dissociative ionization of gaseous Ir(SiH3)(CO) to Ir(CO)⁺ + SiH3 + 2e⁻ by electron impact by PBE0-D3(BJ)//ωB97X-D3(BJ) (remark: not checked against measurements; includes a large, rough spin-orbit shift) => Eth (thermochemical, 0 K) 11.38 eV
gas-phase dissociative electron attachment e⁻ + InCl2(OSiMe3) → InCl(OSiMe3) + Cl⁻ by PBE0-D3(BJ)//ωB97X-D3(BJ) (remark: not checked against measurements) => Eth (thermochemical, 0 K) 0.17 eV
gas-phase dissociative electron attachment e⁻ + P(NMe2)2 → P(NMe2)⁻ + NMe2 by B2GP-PLYP-D3(BJ)//ωB97X-D3(BJ) (remark: not checked against measurements) => Eth (thermochemical, 0 K) 2.17 eV
gas-phase dissociative electron attachment e⁻ + GaH2(OiPr) → GaH2 + OiPr⁻ by CCSD(T)//ωB97X-D3(BJ) (remark: not checked against measurements) => Eth (thermochemical, 0 K) 2.40 eV
gas-phase dissociative electron attachment e⁻ + InMe2Ph → InMePh⁻ + CH3 by ωB97M-V//ωB97X-D3(BJ) (remark: not checked against measurements) => Eth (thermochemical, 0 K) 1.24 eV
gas-phase negative ion formation via e⁻ + WF(NH2) → W(NH2) + F⁻ by r2SCAN-D4//ωB97X-D3(BJ) (remark: not checked against measurements; a ground state's spin is unsure) => Eth (thermochemical, 0 K) 2.83 eV
gas-phase dissociative ionization e⁻ + SiMe2(iBu) → SiMe2 + iBu⁺ (rearranged) + 2 e⁻ by B2GP-PLYP-D3(BJ)//ωB97X-D3(BJ) (remark: not checked against measurements) => Eth (thermochemical, 0 K) 9.05 eV
gas-phase dissociative electron attachment e⁻ + CH3C≡CH → CH3CC + H⁻, parent molecule: propyne by PBE0-D3(BJ)//ωB97X-D3(BJ) (remark: not checked against measurements) => Eth (thermochemical, 0 K) 5.05 eV
H⁻ + RuCl3⁺ ion-pair channel of gas-phase RuHCl3 under electron impact by B2GP-PLYP-D3(BJ)//ωB97X-D3(BJ) (remark: not checked against measurements; a ground state's spin is unsure) => Eth (thermochemical, 0 K) 11.20 eV
gas-phase DI channel e⁻ + SbOF → 2e⁻ + SbF⁺ + O by r2SCAN-D4//ωB97X-D3(BJ) (remark: not checked against measurements) => Eth (thermochemical, 0 K) 13.47 eV
the gas-phase dissociative electron attachment e⁻ + PbBr → Pb + Br⁻ by r2SCAN-D4//ωB97X-D3(BJ) (remark: not checked against measurements; an atom's spin-orbit lowering may be too small) => Eth (thermochemical, 0 K) -0.39 eV
gas-phase dissociative ionization e⁻ + SnCpMe3 → SnMe3 + Cp⁺ + 2 e⁻ by PBE0-D3(BJ)//ωB97X-D3(BJ) (remark: not checked against measurements) => Eth (thermochemical, 0 K) 10.64 eV
process ZrH2Cl(g) + e⁻ → ZrHCl(g) + H⁺(g) + 2e⁻ by ωB97M-V//ωB97X-D3(BJ) (remark: not checked against measurements; a structure keeps a stray imaginary mode) => Eth (thermochemical, 0 K) 16.59 eV
gas-phase dissociative ionization e⁻ + Mg(NEt2)(OH) → Mg(OH) + NEt2⁺ (rearranged) + 2 e⁻ by PBE0-D3(BJ)//ωB97X-D3(BJ) (remark: not checked against measurements) => Eth (thermochemical, 0 K) 7.97 eV
gas-phase dissociative ionization e⁻ + Mo(CO)2(PMe3) → Mo(CO)2 + PMe3⁺ + 2 e⁻ by r2SCAN-D4//ωB97X-D3(BJ) (remark: not checked against measurements; a ground state's spin is unsure) => Eth (thermochemical, 0 K) 10.01 eV
gas-phase DI channel e⁻ + SiHBr3 → 2e⁻ + SiBr3⁺ + H by B2GP-PLYP-D3(BJ)//ωB97X-D3(BJ) (remark: not checked against measurements) => Eth (thermochemical, 0 K) 11.19 eV
the gas-phase dissociative electron attachment e⁻ + InH(OtBu) → InH + OtBu⁻ by ωB97M-V//ωB97X-D3(BJ) (remark: not checked against measurements) => Eth (thermochemical, 0 K) 0.12 eV
gas-phase dissociative ionization e⁻ + AsH2(SiMe3) → AsH(SiMe3) + H⁺ + 2 e⁻ by r2SCAN-D4//ωB97X-D3(BJ) (remark: not checked against measurements) => Eth (thermochemical, 0 K) 16.66 eV
the gas-phase dissociative ionization e⁻ + NiF(dmap) → NiF + dmap⁺ (rearranged) + 2 e⁻, dmap: 1-dimethylamino-2-propoxo by r2SCAN-D4//ωB97X-D3(BJ) (remark: not checked against measurements; an electronic state is unsure) => Eth (thermochemical, 0 K) 9.83 eV
gas-phase negative ion formation via e⁻ + SnHI → SnH + I⁻ by PBE0-D3(BJ)//ωB97X-D3(BJ) (remark: not checked against measurements) => Eth (thermochemical, 0 K) -0.22 eV
gas-phase dissociative ionization e⁻ + Mo(acac)2 → Mo(acac)⁺ + acac + 2 e⁻, acac: acetylacetonato by B2GP-PLYP-D3(BJ)//ωB97X-D3(BJ) (remark: not checked against measurements) => Eth (thermochemical, 0 K) 11.00 eV
the gas-phase ion-pair formation e⁻ + CF3CF=CHF → CHFCFCF2⁺ + F⁻ + e⁻, parent molecule: (Z)-1,2,3,3,3-pentafluoropropene by CCSD(T)//ωB97X-D3(BJ) (remark: not checked against measurements) => Eth (thermochemical, 0 K) 9.74 eV
gas-phase dissociative electron attachment e⁻ + Si(OH)2(OEt)2 → Si(OH)(OEt)2⁻ + OH by ωB97M-V//ωB97X-D3(BJ) (remark: not checked against measurements) => Eth (thermochemical, 0 K) 4.38 eV
gas-phase dissociative ionization e⁻ + GaMe(NMe3) → GaMe⁺ + NMe3 + 2 e⁻ by CCSD(T)//ωB97X-D3(BJ) (remark: not checked against measurements) => Eth (thermochemical, 0 K) 8.38 eV
the gas-phase ion-pair formation e⁻ + SiCl2BrI → SiClBrI⁺ + Cl⁻ + e⁻ by ωB97M-V//ωB97X-D3(BJ) (remark: not checked against measurements) => Eth (thermochemical, 0 K) 8.43 eV
gas-phase DI channel e⁻ + S2F2 → 2e⁻ + SSF⁺ + F, parent molecule: disulfur difluoride by ωB97M-V//ωB97X-D3(BJ) (remark: not checked against measurements) => Eth (thermochemical, 0 K) 12.41 eV
the gas-phase dissociative ionization e⁻ + C2F3Br → C2F3 + Br⁺ + 2 e⁻, parent molecule: bromotrifluoroethylene by CCSD(T)//ωB97X-D3(BJ) => Eth (thermochemical, 0 K) 15.14 eV
gas-phase dissociative ionization e⁻ + Zr(OtBu) → Zr⁺ + OtBu + 2 e⁻ by r2SCAN-D4//ωB97X-D3(BJ) (remark: not checked against measurements; an atom's spin-orbit lowering may be too small) => Eth (thermochemical, 0 K) 11.21 eV
the gas-phase dissociative electron attachment e⁻ + MoO2(OEt) → MoO2 + OEt⁻ by CCSD(T)//ωB97X-D3(BJ) (remark: not checked against measurements; some of this molecule's thresholds have a large triples correction) => Eth (thermochemical, 0 K) 2.94 eV
gas-phase dissociative ionization e⁻ + MoMe3 → MoMe2 + CH3⁺ + 2 e⁻ by B2GP-PLYP-D3(BJ)//ωB97X-D3(BJ) (remark: not checked against measurements) => Eth (thermochemical, 0 K) 12.26 eV
gas-phase DEA channel PCl2(NCO) + e⁻ → PCl2⁻ + NCO by CCSD(T)//ωB97X-D3(BJ) (remark: not checked against measurements) => Eth (thermochemical, 0 K) 1.94 eV
gas-phase dissociative ionization e⁻ + Ag(dmae) → Ag + dmae⁺ (rearranged) + 2 e⁻, dmae: 2-dimethylaminoethoxo by PBE0-D3(BJ)//ωB97X-D3(BJ) (remark: not checked against measurements) => Eth (thermochemical, 0 K) 6.94 eV